crystal & case & method & E_vac − E_VBM [eV] \\
\hline
chalcopyrite SnZnN2 & (110) face, film thickness 5.0 Å & PBEsol & 5.38 \\